Simulation summary

Crystal	Symmetry	Case	Method	Nearest-neighbour Ag–Se distance, charge state +1 [Å]	Nearest-neighbour Ag–Se distance, charge state -1 [Å]	Nearest-neighbour Ag–Se distance, charge state -2 [Å]
cristobalite-like GeSe2	I-42d	interstitial Ag	DD-RSH-CAM	2.64	2.62	2.63